Calculated properties

GaHg2CuSe4 (I-42m) by N12 => formation enthalpy -0.30 eV per atom
CdCa2O3 (Immm) by LDA (remark: doubtful: it includes the strain energy of another functional's geometry) => formation enthalpy -2.78 eV per atom
CuAuLaCa (F-43m) by SOGGA => formation enthalpy -0.38 eV per atom
Na2H2SSe (Pm) by rSCAN (remark: doubtful: it includes the strain energy of another functional's geometry) => formation enthalpy -0.76 eV per atom
Y2Mn3RuSi4 (C222) by r2SCAN => formation enthalpy -0.73 eV per atom
Ti6Si2C (P-62m) by HSE06 => formation enthalpy -0.74 eV per atom
InZnCsBr4Cl2 (C2) by r2SCAN => formation enthalpy -1.45 eV per atom
AlCdPSe (R3m) by PET-OMat-S (machine-learned potential) => formation enthalpy -0.56 eV per atom
Lu3AsS2 (P-3m1) by rev-vdW-DF2 => formation enthalpy -1.89 eV per atom
Ni4CoMn (Pmm2) by LDA (remark: doubtful) => formation enthalpy 0.02 eV per atom
Sn2PdSrSi (I4mm) by r2SCAN => formation enthalpy -0.55 eV per atom
NaAlPb2O6 (R3) by r2SCAN => formation enthalpy -1.68 eV per atom
SnAgLu (P6_3mc) by r2SCAN => formation enthalpy -0.56 eV per atom
ScCsTe2 (C2/c) by r2SCAN => formation enthalpy -1.40 eV per atom
SnBa4SiS8 (Pm) by PBEsol => formation enthalpy -1.58 eV per atom
Cu2Ge (Fm-3m) by PBEsol => formation enthalpy 0.13 eV per atom